Simulation summary

acid-promoted hydrolysis of the Si–C linkage in SiF₃–CH₂CH₂SiH₃ (model compound for SiC or SiCO) with aqueous H₃O⁺, microsolvated by 3 extra waters, 1 mol/L etchant, associative route by ωB97M-V/SMD//B3LYP-D4 (remark: this method missed its lab check; in ωB97M-V/SMD it lies below a neighboring minimum, so is no barrier from that side; probably too high, as the hydronium must stay beside the bond) => Gibbs energy of the first transition state relative to the separated reactants (Si-O forms, 25 °C) 61.9 kJ/mol
argutite (germanium dioxide), W replacing Ge, charge +1, spin 1/2, about D2h symmetry, nucleus: O with 3 Ge at 1.87 to 1.91 Å, 4.42 Å from the atom with the most spin, mean of 8 alike by HSE06 => principal ¹⁷O hyperfine value (smallest in size) -0.58 MHz, principal ¹⁷O hyperfine value (middle in size) -0.59 MHz, principal ¹⁷O hyperfine value (largest in size) -1.79 MHz, core-polarization part of the isotropic ¹⁷O hyperfine coupling 0.22 MHz
rearranged form of fluorinated wurtzite ZnO(10-10), with F, recoil ejection of F from the surface, kick along the outward normal to the F atom, which has 3 F-Zn bonds to the surface and lies 1.93 Å below the highest atom, 1.34 nm² cell at 0 K, one trajectory after a recoil of 7.238 eV by r2SCAN molecular dynamics => gain in potential energy (at 6.35 fs) 0.46 eV, gain in potential energy (at 13.07 fs) 1.59 eV, gain in potential energy (at 19.28 fs) 2.74 eV, gain in potential energy (at 27.92 fs) 4.02 eV, gain in potential energy (at 38.43 fs) 5.05 eV, gain in potential energy (at 49.03 fs) 5.58 eV
amorphous phase of In-Ga-Zn-O with 4:1:1 cation stoichiometry, O atom (bonded to 2 In and 1 Ga; 3.06 Å from the defect) at an O vacancy with one H 3.7 Å away (charge -1; as H on metal; the missing O was bonded to 4 In; the metals nearest to the vacant site are Ga at 1.7 Å, In at 1.7 Å, In at 1.8 Å, In at 3.2 Å and Zn at 3.6 Å) by r2SCAN (remark: not checked against measurements; a learned potential made the glass; it may ionize in a larger cell; metals trap two of the electrons, and in HSE06 such forms are almost never as stable as charge +1; without the cell's charged background, about 0.2 eV higher per unit of positive charge; with the core hole its sign may differ) => initial-state O 1s binding-energy shift (relative to its element's mean in the defect-free film) -0.26 eV, initial-state O 1s binding-energy shift (relative to the same atom without the defect) -0.24 eV
non-crystalline GeSe₂, reaction Ge-Se + H2S → Ge-SH + H-Se of one molecule with one Ge-Se bond, final state, r(Ge–Se) = 2.38 Å before reaction, one bond chosen for a low product energy, attacked GeSe_4, leaving SeGe_2, angle to the bond 81° by r2SCAN+rVV10 (remark: a learned potential made the glass) => distance from the attacked Ge to the leaving Se 4.25 Å, distance from the attacked Ge to the molecule's S 2.24 Å, distance from the molecule's S to the transferred H 2.46 Å, distance from the leaving Se to the transferred H 1.48 Å
adsorbate-free Ni(111), surface Ni atom (bonded to 9 Ni, and to N of the adsorbate; 0.1 Å above the adsorbate-free surface's top heavy atom; one of 4 alike) beside the adsorbed product of the step N2H4 → NH2* + NH2* (N2H4 dissociates at its N-N bond), at a coverage of 1.20/nm² by r2SCAN on r2SCAN+rVV10 geometries (remark: the product may have lower forms) => Bader charge of Ni (ground state) 0.18 e, Bader charge of Ni (with the core hole, counting its charge) 0.29 e, local spin moment of Ni (ground state) 0.71 μB, local spin moment of Ni (with the core hole) 0.00 μB
amorphous In-Ga-Zn oxide (In:Ga:Zn = 1:4:1), O atom (neighbours Ga at 1.90 Å (which has 4 O), Ga at 1.94 Å (5 O), Ga at 2.06 Å (5 O), Ga at 2.13 Å (5 O); 3.66 Å from the defect) at interstitial H (charge -1; as H on metal; nearest metals Ga at 1.6 Å, Ga at 1.6 Å, Ga at 2.5 Å, Ga at 3.1 Å and Ga at 3.3 Å) by r2SCAN ΔSCF (remark: not checked against measurements; a learned potential made the glass; usually not the lowest form at this charge; includes a lasting rearrangement of the glass; without the cell's charged background, about 0.2 eV higher per unit of positive charge) => core-level O 1s binding-energy shift (relative to its element's mean in the defect-free film) 0.44 eV
bare CoO(100), ligand transfer O* + SF4 → O-SF3* + F*, which hands F to a top Co atom (originally bonded to 5 O), 1.42 nm² cell by r2SCAN+rVV10 (remark: not checked against measurements; includes a rearrangement of the surface; other bonds change too) => reaction energy (from the separated reactants to the product, at the best site found) -1.60 eV
product complex of the gas-phase protolysis Rh(EtCp)(chd) + CH3OH → Rh(CH3O)(chd) + EtCpH, singlet; EtCpH: 1-ethylcyclopentadiene, chd: 1,3-cyclohexadiene by PW6B95-D3(BJ)//ωB97X-D3(BJ) (remark: not checked against measurements) => enthalpy at 298 K relative to the separated reactants 98.8 kJ/mol
Al₂O₃(11̄02) (α phase, clean surface), ordered monolayer of the sulfonic acid C8H18O3S (R-SO3H → RSO3* + H*, R = octyl, H* on a surface anion), packing density 4.11 molecules/nm², 1 per supercell by r2SCAN+rVV10 on rev-vdW-DF2 geometries (remark: not checked against measurements) => reaction energy per molecule (from the uncoated surface and the gas, negative if favourable) -4.32 eV
Mo2C (Pbcn), Zn migration by the vacancy mechanism, on Mo's site, paired with a vacancy of Mo, axes a < c < b by PBEsol on r2SCAN geometries (remark: not checked against measurements) => solute-vacancy binding energy (positive if they attract) 0.22 eV
bare MgO(100), Cl atom (in Cl3Si; bonded to Si; Cl-Si 2.03 Å; one of 2 alike) of the adsorbed product of the step Si2Cl6 → SiCl3* + SiCl3* (SiCl3 = trichlorosilyl), coverage 0.71 per nm² by r2SCAN on r2SCAN+rVV10 geometries (remark: the product may have lower forms) => Bader charge of Cl (ground state) -0.75 e, Bader charge of Cl (with the core hole, counting its charge) -0.02 e, adsorbate's gain of Bader electrons with the core hole (which overstates the charge transfer) 0.14
hexagonal gallium nitride, Sc replacing Ga next to a missing Ga atom, charge 0, spin 3/2, about Cs symmetry, nucleus: Ga with 4 N at 1.92 to 1.95 Å, 1.92 Å from the atom with the most spin, mean of 2 alike by r2SCAN on HSE06 geometries (remark: the isotropic part lacks core polarization; in a test radical the isotropic part was over 25% off the all-electron value) => isotropic ⁶⁹Ga hyperfine coupling a -34.6 MHz, axial ⁶⁹Ga hyperfine coupling b (A∥ = a + 2b) -0.25 MHz
AlH3(N(CH3)3) adsorbed on Al-terminated γ-TiAl(110) precovered with 8.8 Cl per nm², 1.37 nm² of surface per periodic cell by r2SCAN+rVV10//rev-vdW-DF2 (remark: the same calculation in rev-vdW-DF2 missed its lab check on clean surfaces; the surface itself rearranges; the layer rearranges into a lower form than its reference; an adsorbed state may be short-lived; it may split as it lands; the layer has a lower arrangement that the search missed; the search may have missed a lower arrangement of the layer; may include a further rebuilding of the surface; the layer is metastable; the slab's lower magnetic state isn't used) => adsorption energy (negative if bound) -2.19 eV
ordered Hf₀.₅Zr₀.₅O₂ (Pc), Mg replacing Hf next to Sr replacing Hf, polar orthorhombic phase, alternating Hf/Zr (001) layers, charge state -1, S = 1/2, approximately C1 symmetry by r2SCAN on HSE06 geometries (remark: this charge is never the stable one) => net spin on all the Hf atoms 0.00 electrons, net spin on all the Mg atoms 0.00 electrons, net spin on all the O atoms 1.01 electrons, net spin on all the Sr atoms 0.01 electrons, net spin on all the Zr atoms -0.01 electrons
the reaction Al(CH3CH(CH2)CH3)3* → Al(CH3CH(CH2)CH3)2* + CH3CH(CH2)CH3* on Al/Ni-terminated NiAl(110) precovered with 1.8 CH3CH(CH2)CH3 per nm², 1.64 nm² cell by RPBE//rev-vdW-DF2 (remark: the clean surface's value is doubtful) => energy of the transition state less that on the clean surface, both relative to the gas 0.39 eV
amorphous In-Ga oxide (In:Ga = 1:2), Ga atom (bonded to 4 O; to 5 O without the defect; 2.25 Å from the defect) at an O vacancy (charge +2; the missing O was bonded to 2 In and 2 Ga; nearest metals In at 2.0 Å, Ga at 2.3 Å, Ga at 2.4 Å, In at 2.5 Å and In at 3.5 Å) by r2SCAN (remark: such values missed their lab check; a learned potential made the glass) => quadrupole coupling C_Q of ⁷¹Ga -23.2 MHz, field-gradient asymmetry η 0.67
reaction ZrCp2Cl2* + Al(CH3)3* → ZrCp2Cl* + Al(CH3)3Cl* on Al-terminated D023-ZrAl3(110) by optB88-vdW//rev-vdW-DF2 (remark: the same calculation in rev-vdW-DF2 missed its lab check; the path may rise further; only an estimate, as no saddle converged) => activation barrier from the separately adsorbed reactants 0.40 eV
I/InP(110) with 12.2 I atoms nm⁻² adsorbed on the originally clean surface, simulation cell with a 1.47 nm² cross-section parallel to the surface by r2SCAN+rVV10 (remark: a lower structure may exist; a rebuilt layer, which a real surface needn't reach) => mean Bader charge before the modification (lifted surface P bonded to 1 I of the added atoms) -0.82 e, mean Bader charge after the modification (lifted surface P bonded to 1 I of the added atoms) -0.04 e, mean length of the intact back bonds to In before the modification (lifted surface P bonded to 1 I of the added atoms) 2.509 Å, mean length of the intact back bonds to In after the modification (lifted surface P bonded to 1 I of the added atoms) 2.604 Å
monoclinic hafnium oxide (P2₁/c), Ti replacing Hf next to a F interstitial defect, charge -2, spin 1/2, about C1 symmetry, nucleus: Hf with 7 O at 2.06 to 2.24 Å, 3.37 Å from the atom with the most spin by r2SCAN on HSE06 geometries => net spin on the atom (in its Voronoi cell) 0.005 electrons
cubic zinc selenide, Pd interstitial defect by HSE06 (remark: a lower state may be missing; this method missed its lab check on levels) => zero phonon line (electron capture at charge +1) 1.59 eV, relaxation energy (electron capture at charge +1) 0.49 eV, mean phonon energy (electron capture at charge +1) 17 meV, classical barrier to nonradiative capture (electron capture at charge +1) 0.61 eV, emission peak if radiative (electron capture at charge +1) 1.10 eV, emission width at 300 K (electron capture at charge +1) 0.38 eV
(0001)-oriented AlN with NH₂ (θ = 0.75) and NH₃ (θ = 0.25) preadsorbed on separate top Al atoms, plus HCl adsorbed at an areal density of 4.0 × 10¹⁴ cm⁻², removal of one surface atom as AlCl3(g), simulation cell with a 1.00 nm² cross-section parallel to the surface by rev-vdW-DF2//r2SCAN+rVV10 (remark: not checked against measurements; an upper bound; the polar slab has an unscreened field) => removal energy (at the easiest site found, with any ligands taken from the surface) 6.99 eV
N₂(ads) → 2 N(ads) on Mo(321) covered with 12.6 NH nm⁻², 1.11 nm² of surface per periodic cell by rev-vdW-DF2 (remark: not checked against measurements) => reaction energy (each species adsorbed separately) -1.92 eV
gas-phase ion-pair formation e⁻ + Hdmamp → CH3C(CH2)(CH3)OH⁻ + NMe2⁺ (rearranged) + e⁻, parent molecule: 1-dimethylamino-2-methyl-2-propanol by CCSD(T)//ωB97X-D3(BJ) (remark: not checked against measurements) => thermochemical threshold energy at 0 K 8.49 eV